[PBEsol] Sr2SbAsO6 (C2/m): mean electron mass = 0.33 electron masses